Simulation summary

According to r2SCAN+rVV10 with HSE06 band edges, an InGaSb2 (100) [zincblende (110)]/CdZnTe2 (100) [zincblende (110)] stack (remark: not checked against measurements) has a valence band offset Ev(film) − Ev(substrate) of 0.78 eV and a conduction band offset Ec(film) − Ec(substrate) of -0.64 eV.
According to r2SCAN with HSE06 band edges, an Y3Si5/Si (111) Schottky junction, with segregated O (remark: this method failed its lab check) has a barrier height ΦBn of 0.14 eV and a barrier height ΦBp of 0.98 eV.
At the r2SCAN level, crystalline MoWN2 on amorphous ZrO2 with 4.5 O/nm² between them (remark: a learned potential made the glass; this method failed its lab check) shows an effective workfunction Φ_eff of 4.686 eV.
At the r2SCAN+rVV10 level, Te (10-10) deposited on TiO2 (100) [P42/mnm] shows an ideal work of separation (W_sep) of 0.34 J m-2, a shortest nearest-neighbour distance across the interface of 3.07 Å and an interfacial dipole of -0.61 eV.
According to r2SCAN+rVV10 with HSE06 band edges, Amm2 La4O4Se3(100) on Fm-3m GeTe(100) has a valence band offset Ev(film) − Ev(substrate) of -1.80 eV and a conduction band offset Ec(film) − Ec(substrate) of 0.15 eV.
According to r2SCAN+rVV10, ZrH2 (101) deposited on GaTe (20-1) has a shortest nearest-neighbour distance across the interface of 2.64 Å and an interfacial dipole of -0.10 eV.
At the r2SCAN+rVV10 level, hexagonal MoTe2 (0001) deposited on Bi2Te2S (0001) shows an ideal work of separation (W_sep) of 0.26 J m-2, a shortest nearest-neighbour distance across the interface of 3.77 Å and an interfacial dipole of -0.01 eV.
At the r2SCAN+rVV10 level, LaTaO4 (100) deposited on Bi2MoO6 (100) shows an ideal work of separation (W_sep) of 1.05 J m-2, a shortest nearest-neighbour distance across the interface of 2.07 Å and an interfacial dipole of -0.71 eV.
According to r2SCAN with HSE06 band edges, a Zr3Cu4Si2/GaP (100) Schottky junction (remark: this method failed its lab check) has a barrier height ΦBn of 0.98 eV and a barrier height ΦBp of 1.26 eV.
According to r2SCAN+rVV10, TaB2 (10-11) deposited on FeNi3 (110) has an ideal work of separation (W_sep) of 3.76 J m-2, a shortest nearest-neighbour distance across the interface of 1.90 Å and a work function difference (film minus the substrate) of 0.07 eV.
According to r2SCAN+rVV10, ZrRu (100) deposited on AlInN2 (010) [wurtzite (10-10)] has a shortest nearest-neighbour distance across the interface of 2.08 Å and an interfacial dipole of 0.21 eV.
At the HSE06 with spin–orbit coupling level, the interface of In0.25Al0.75As with GaAs0.4375Sb0.5625, (001) orientation, at the in-plane lattice constant of InP shows a conduction band offset Ec(second layer) − Ec(first layer) of -0.268 eV, a valence band offset Ev(first layer) − Ev(second layer) of -0.793 eV, a calculated band gap of the first layer of 1.753 eV and a calculated band gap of the second layer of 0.693 eV.
At the r2SCAN+rVV10 level, SrY2O4 (001) deposited on SrSe (100) shows an ideal work of separation (W_sep) of 0.70 J m-2, a shortest nearest-neighbour distance across the interface of 2.39 Å and an interfacial dipole of -0.01 eV.
At the r2SCAN+rVV10 level, Ba2ZnN2 (110) deposited on Ba2ZnSb2 (110) shows an ideal work of separation (W_sep) of 0.48 J m-2, a shortest nearest-neighbour distance across the interface of 2.76 Å and an interfacial dipole of -0.53 eV.
At the r2SCAN level, Hf2Si on β-Ga2O3(-201) shows an interface energy per unit area of -3.46 J m-2.
According to r2SCAN, crystalline Zr3WN4 on amorphous HfO2 with 7 O/nm² between them (remark: a learned potential made the glass) has a vacuum work function of the separated metal slab of 4.947 eV.
At the HSE06 level, a CuInS2 (110)/ZnSe (110) stack (remark: this method missed its lab check) shows a conduction band offset Ec(film) − Ec(substrate) of -0.73 eV.
According to r2SCAN with hybrid band edges, a Sm0.7Ba0.3O1.35/GaN gate stack (remark: a learned potential made the glass; this method failed a lab check: barrier for electrons; 4f levels left out) has a conduction band offset Ec(insulator) − Ec(semiconductor) of 1.154 eV.
At the r2SCAN+rVV10 level, the Ba (110)/Ta-terminated ε-Fe2N-type Ta2N (0001) interface shows a separation work of 2.08 J m-2, a work of adhesion (limited to the metal's work of cohesion) of 0.80 J m-2, a Young–Dupré contact angle of 0 degrees and an interface distance d_int of 2.89 Å.
At the r2SCAN level, a Lu/4H-SiC (0001) Schottky junction shows an interface energy per unit area of 0.43 J m-2.
At the r2SCAN+rVV10 with HSE06 band edges level, I-42m Cu2CdGeTe4(001) on Pm-3m CsPbCl3(100) shows a valence band offset Ev(film) − Ev(substrate) of 0.70 eV.
At the r2SCAN with hybrid band edges level, an Al0.9Mg0.1O0.88N0.38/GaN gate stack (remark: a learned potential made the glass) shows a valence band offset Ev(semiconductor) − Ev(insulator) of 0.302 eV.
At the r2SCAN+rVV10 level, I4/mcm Fe2B(001) on Pna21 CdP2(010) shows a shortest nearest-neighbour distance across the interface of 1.97 Å and an interfacial dipole of 1.57 eV.
At the r2SCAN with HSE06 band edges level, LaC2 on diamond(111) (remark: this method failed its lab check) shows a barrier height ΦBn of 3.91 eV and a barrier height ΦBp of 1.38 eV.